crystal & symmetry & system & method & remark & result \\
\hline
MgZn$_{5}$O$_{6}$ & #164 & - & r2SCAN+D4 & - & electron effective mass m* 0.25 mₑ \\
Zr$_{4}$AgGa & #97 & - & DFT-PBEsol & - & V/N 20.1 Å³ per atom \\
B$_{2}$PN & #160 & - & DFT-r2SCAN & - & electron effective mass m* 0.40 mₑ \\
VMo & Fd-3m & - & PBEsol+DMFT & - & long-time d-shell moment in the paramagnet (maximum over sites) 0.191 μB; largest instantaneous d-shell magnetic moment 1.875 μB; quasiparticle mass enhancement 1.209 \\
Ga$_{3}$AlN$_{3}$P & #160 & - & MACE-MPA-0 (machine-learned potential) & - & compression modulus 110 GPa \\
LuScIn$_{4}$S$_{8}$ & #12 & -3% isotropic strain within the (010) plane & PET-OMAD-S (machine-learned potential) & - & V/N 23.0 Å³ per atom \\
AlB$_{2}$N$_{3}$ & #156 & +1% isotropic strain within the (11-20) plane & DFT-r2SCAN & - & strain component in the direction normal to (11-20) -0.449 % \\
YPdMgGe$_{2}$ & #119 & - & DFT-r2SCAN & - & formation enthalpy -0.77 eV atom⁻¹ \\
Ba$_{3}$Mn$_{2}$S$_{6}$ & #139 & - & DFT-PBEsol & - & lowest optical phonon frequency at Γ (imaginary shown as negative) 44.09 cm-1 \\
PtIrAl$_{2}$ & #225 & - & GAM & - & lowest optical phonon frequency at Γ (imaginary shown as negative) 125.3 cm-1 \\
ZnMoN2 & P63mc & +1% biaxial strain in the (10-10) plane & PET-MAD-S 1.6 (machine-learned potential) & - & elastic strain energy 3.569 meV/atom; direction-averaged in-plane stress σ$_{ip}$ (positive for tension) 5.555 GPa \\
Li$_{3}$AgCl$_{4}$ & #160 & - & DFT-PBEsol & - & formation enthalpy -1.50 eV atom⁻¹ \\
InGaZnO$_{4}$ (indium gallium zinc oxide) & #160 & at 10 GPa & r2SCAN+D3(BJ)-ATM & - & V/N 11.0 Å³ per atom \\
HfV$_{4}$ & #12 & - & DFT-PBEsol & - & mean distance d$_{avg}$ of the 14 nearest atoms from the V site 2.837 Å \\
MgAgIn & #216 & - & LAK & - & formation enthalpy -0.01 eV atom⁻¹ \\
Cs2Al2SeS3 & Pm & - & vdW-DF-cx & - & electron effective mass m* 0.36 mₑ \\
MgY$_{4}$Zn$_{2}$Al & #166 & - & DFT-r2SCAN & - & a-axis lattice constant 5.143 Å; lattice parameter c 25.29 Å; mass per unit volume 4.625 g/cm^3; average distance from each atom to its closest neighbor 3.094 Å \\
Sc$_{2}$SbAsO$_{6}$ & #160 & - & r2SCAN+D3(BJ) & - & V/N 14.5 Å³ per atom \\
ordered Ba$_{0.8}$Sr$_{0.2}$O & #87 & strained +1.12% in shear between [110] and [001] & AK13 & - & calculated band-gap energy 3.67 eV \\
In$_{4}$GaP$_{4}$Bi & #44 & - & PET-MAD-S 1.6 (machine-learned potential) & - & isotropic shear modulus μ (Hill approximation) 25.13 GPa; VRH-averaged elastic modulus E 66.14 GPa; Poisson's ratio (Hill) 0.316; longitudinal sound velocity v$_{l}$ (polycrystalline) 4.169 km s⁻¹; speed of sound (shear waves, polycrystal) 2.164 km s⁻¹; θ$_{D}$ from the mean sound velocity 241.3 K \\
Mo4Cu3Pt & Fmm2 & - & LAK & doubtful: it includes the strain energy of another functional's geometry & formation enthalpy 0.13 eV atom⁻¹ \\
CdSbP & #5 & +1% uniaxial deformation along [100] & B3LYP & - & V/N 29.0 Å³ per atom \\
ordered Cd$_{0.2}$Zn$_{0.8}$Se$_{0.2}$Te$_{0.8}$ & #44 & - & r2SCAN+D3(BJ) & doubtful: it includes the strain energy of another functional's geometry & formation enthalpy -0.58 eV atom⁻¹ \\
Hf$_{3}$Rh & #225 & - & HISS & - & lowest optical phonon frequency at Γ (imaginary shown as negative) 92.15 cm-1 \\